Calculated properties

formula & symmetry & case & method & electronic density of states near the Fermi level (within about 0.4 eV) [states/eV per atom] \\
\hline
SrMg$_6$Ge$_2$ & P4/mmm & Si$_\text{Ge}$, 1-in-8 replacement & r²SCAN+SOC & 0.307 \\